First-principles data

triclinic C4H9N4Sb (space group P-1, triclinic) / r2SCAN+rVV10 / electron effective mass m*: 1.40 m₀
triclinic LiH4IO6·H2O (space group P-1, triclinic) / r2SCAN+rVV10 / shortest H–O distance: 0.97 Å / shortest I–O distance: 1.80 Å / shortest Li–O distance: 1.98 Å
monoclinic Ag2AsBiTe4 (space group P2/m, monoclinic) / r2SCAN+rVV10 / V/N: 27 Å^3/atom
tetragonal Al2Hf2Sc (space group P4/mbm, tetragonal) / r2SCAN meta-GGA / closest Al–Al contact distance: 2.63 Å / shortest Hf–Al distance: 2.79 Å / shortest Sc–Al distance: 3.06 Å
orthorhombic MnRbS3U (space group Cmcm, orthorhombic) / r2SCAN+rVV10 / Mn quadrupolar coupling constant CQ (absolute value): 40.2 MHz / highest nuclear quadrupole resonance frequency of manganese: 12.0 MHz
triclinic C16H24Cl2N2O4 (space group P-1, triclinic) / r2SCAN+rVV10 / electron DOS mass mde: 14 m₀ / effective density of states at the conduction band edge at room temperature: 1.3e+21 cm^-3 / CB1–CB2 separation: 2.47 eV / hole density-of-states effective mass: 19 m₀ / 300 K effective density of valence-band states NV: 2.1e+21 cm^-3 / VB1–VB2 splitting: 0.68 eV
tetragonal FeNi2Zn (space group P4/mmm, tetragonal) / r2SCAN meta-GGA / modulus of rigidity (G): 74.2 GPa / Young modulus: 195 GPa / Poisson's ratio σ: 0.32 / calculated density: 8.67 g/cc / bulk modulus B: 175 GPa / universal anisotropy: 1.3
rhombohedral Na3S8Sc3Ti (space group R-3m, rhombohedral) / r2SCAN meta-GGA / mean atoms-in-molecules (AIM) basin volume for Na: 9.1 Å³ / mean atoms-in-molecules (AIM) basin volume for Sc: 10.0 Å³ / mean atoms-in-molecules (AIM) basin volume for Ti: 9.0 Å³ / mean atoms-in-molecules (AIM) basin volume for S: 30.7 Å³